Calculated properties

transition state of the gas-phase oxidative addition Mo(EtCp)2 + H2O → MoH(EtCp)2(OH), via the spin-singlet route | ωB97X-D3(BJ) | O-H distance (breaking bond) 1.32 Å | O-H Mayer bond order (breaking bond) 0.36 | Mo-O distance (forming bond) 2.22 Å | Mo-O Mayer bond order (forming bond) 0.48 | Mo-H distance (forming bond) 1.75 Å | Mo-H Mayer bond order (forming bond) 0.51
pre-reaction adduct of Ir(Me-amd)(CO) and CH$_3$OH on the gas-phase oxidative-addition path to IrH(Me-amd)(CH$_3$O)(CO), singlet; Me-amd: N,N'-dimethylacetamidinate | ωB97X-D3(BJ) | O-H distance (bond that the reaction breaks) 0.97 Å | O-H Mayer bond order (bond that the reaction breaks) 0.94 | Ir-O distance (bond that the reaction forms) 2.15 Å | Ir-O Mayer bond order (bond that the reaction forms) 0.32 | Ir-H distance (bond that the reaction forms) 2.59 Å | Ir-H Mayer bond order (bond that the reaction forms) 0.00
the reactant complex of the gas-phase oxidative addition RhCl3 + H2O → RhH(OH)Cl3, singlet | ωB97X-D3(BJ) | O-H distance (bond that the reaction breaks) 0.97 Å | O-H Mayer bond order (bond that the reaction breaks) 0.94 | Rh-O distance (bond that the reaction forms) 2.15 Å | Rh-O Mayer bond order (bond that the reaction forms) 0.38 | Rh-H distance (bond that the reaction forms) 2.56 Å | Rh-H Mayer bond order (bond that the reaction forms) 0.00
transition state of the gas-phase oxidative addition Rh(EtCp) + H2O → RhH(EtCp)(OH), via the spin-singlet route | ωB97X-D3(BJ) | O-H distance (breaking bond) 1.34 Å | O-H Mayer bond order (breaking bond) 0.39 | Rh-O distance (forming bond) 2.07 Å | Rh-O Mayer bond order (forming bond) 0.48 | Rh-H distance (forming bond) 1.61 Å | Rh-H Mayer bond order (forming bond) 0.59
gas-phase oxidative addition Ru(CH3)Cp(CO) + H2O → RuH(CH3)Cp(OH)(CO) | ωB97X-D3(BJ) (remark: the path may end in a higher isomer of the product) | O-H distance (broken bond, in the product) 3.31 Å | O-H Mayer bond order (broken bond, in the product) 0.00 | Ru-O distance (new bond in the product) 2.03 Å | Ru-O Mayer bond order (new bond in the product) 0.82 | Ru-H distance (new bond in the product) 1.56 Å | Ru-H Mayer bond order (new bond in the product) 0.78